Q: What does optB86b-vdW give for orthorhombic SnS (Pnma, no. 62)?
A: The total magnetic moment per atom is 0.0 Bohr magnetons per atom.

Task: estimate the r2SCAN result for Ba2ThMn2Sb4 (C2/m, no. 12).
Answer: maximum magnetic moment on an individual atom 4.23 μB, magnetization 0.00 T and energy of the lowest non-ferromagnetic order relative to the ferromagnetic state -156 meV per magnetic atom

Q: What does r2SCAN give for Na3HgTl (R3m)?
A: The theoretical density is 6.08 g/cm^3, the E_hull (compound itself excluded from the hull) is 25 meV atom⁻¹, the E_coh is 1.32 eV per atom and the D(EF) is 0.31 per eV per atom.

Task: estimate the PBEsol result for Ca3TeO6 (R3, no. 146).
Answer: theoretical density 4.29 g/cm^3

Q: What does r2SCAN give for Pa3Pt2Cd4 (P-62m, no. 189) (remark: the magnetic order is undecided)?
A: The maximum magnetic moment on an individual atom is 0.88 μB, the magnetization is 0.00 T, the spin polarization ratio at the Fermi energy (absolute value) is 0.0 % and the energy of the lowest non-ferromagnetic order relative to the ferromagnetic state is -2.1 meV per magnetic atom.

Task: estimate the r2SCAN+D3, for the best-conducting or the mean polarisation result for BaRhN (P4/mmm, no. 123) (wavelength: 633, thickness: 10).
Answer: lowest plasmon energy for the most conductive or the average polarisation 10.77 eV and ħω at interband Im ε = 1 (best-conducting or mean polarization) 1.17 eV

Task: estimate the r2SCAN+rVV10 result for CaBeAs2 (P4/nmm, no. 129).
Answer: spectral width of the hyperbolic region 1.69 eV, chroma 17, CIE 1976 lightness (L*) 61, a* (CIE 1976 L*a*b*) 15, b* (yellowness/blueness) 9 and smallest principal plasma frequency ħω_p 0.48 eV

Task: estimate the PBEsol result for Sc2Zr3S7 (P-1).
Answer: V/N 19 Å3/atom

Q: What does HSE06 give for zinc-blende MgSe (F-43m)?
A: The computed Eg is 3.6 eV.
Experimentally, it has a band gap of 4.0 eV (zincblende).

Q: What does HSE06 give for CuCrF6 (P-1)?
A: The computed Eg is 3.1 eV.

Q: What does r2SCAN give for CaPb3F8 (Pm-3m, no. 221)?
A: The electronic dielectric permittivity εel (r2SCAN meta-GGA) is 2.96.

Task: estimate the r2SCAN result for LiAuZn2 (Fm-3m, no. 225) (wavelength: 633, thickness: 10).
Answer: smallest principal plasma frequency ħω_p 8.63 eV, lowest plasmon energy ħω_pl 8.46 eV, spectral width of the transparent region above the lowest plasmon frequency 0.00 eV, reflectance R at λ = 633 nm 83 %, negative of the ratio of the real to the imaginary part of the permittivity at 633 nm 2.42 and CIE 1976 lightness (L*) 87

Q: What does r2SCAN with independent particles and HSE06's gap, at 589 nm give for Tl2PtBr4 (I4/mmm, no. 139) (gap: HSE06, wavelength: 589, thickness: 500)?
A: The refractive index at 589 nm (for photon energies below the direct gap) is 2.17 and the birefringence Δn at 589 nm for a photon energy below the direct gap is 0.172.

Task: estimate the r2SCAN result for Ba2CaWO6 (I4/m, no. 87) (species: CO2).
Answer: energy released on CO2 uptake 1.63 eV per molecule and first-step CO2 uptake by mass 14.8 %

Task: estimate the HSE06 result for K3SbO3 (P213, no. 198).
Answer: computed direct gap Eg^dir 4.42 eV and computed SOC-corrected band gap 4.40 eV

Q: What does HSE06 give for ordered K0.5Na0.5PO3 (P1, no. 1)?
A: The computed direct gap Eg^dir is 7.05 eV.

Q: What does PBE give for Y2MgGe2 (P4/mbm, no. 127) (wavelength: 633, thickness: 10)?
A: The smallest principal plasma frequency ħω_p is 2.38 eV, the reflectance R at λ = 633 nm is 52 %, the negative of the ratio of the real to the imaginary part of the permittivity at 633 nm is 0.00, the CIE 1976 lightness (L*) is 76, the a* (CIE 1976 L*a*b*) is 1 and the b* (yellowness/blueness) is 1.

Task: estimate the r2SCAN result for ScMoC2 (P63/mmc, no. 194).
Answer: ω_log (r2SCAN) 21.9 meV, intrinsic London penetration depth calculated with r²SCAN 86 nm, clean-limit coherence length (r2SCAN) 2 nm, r2SCAN superconducting gap anisotropy on the Fermi surface 24 % and λ⟨ω²⟩ (r2SCAN) 3080 meV²

Task: estimate the Boltzmann equation in PET-MAD, on a structure that the potential relaxed and DFT didn't result for Cu4TiTe3Se (R3m, no. 160) (temperature: 300).
Answer: mean lattice thermal conductivity κL at 300 K (BTE, machine learning potential) 4.16 W m-1 K-1, largest principal value of the lattice thermal conductivity tensor at 300 K (machine learning interatomic potential, phonon BTE) 4.18 W m-1 K-1, κL along the lowest-κ direction at 300 K (MLIP, BTE) 4.15 W m-1 K-1, ratio of κL along the most conductive direction to that along the least conductive at 300 K (Boltzmann transport, ML interatomic potential) 1.01, average isotopically pure lattice thermal conductivity at 300 K (BTE, machine-learning potential) 4.19 W m-1 K-1 and average phonon broadening relative to mode frequency at 300 K from the BTE with a machine-learning force field 2.3 %

Task: estimate the r2SCAN result for LiMg2In2 (Cmcm, no. 63) (no spin).
Answer: formation energy per atom -0.2 eV per atom

Q: What does r2SCAN give for SnSiN2 (Cmce)?
A: The formation energy per atom is -0.4 eV per atom.

Task: estimate the PBEsol result for IrGaSi (F-43m).
Answer: total magnetic moment per atom 0.0 Bohr magnetons per atom

Task: estimate the optB86b-vdW result for hexagonal Ge2Sb2Te5 (P-3m1).
Answer: V/N 30 Å3/atom

Task: estimate the r2SCAN, of the electrons alone, at long wavelengths result for K2Ca3Si3O10 (P-1).
Answer: optical refractive index 1.660 and linear birefringence 0.009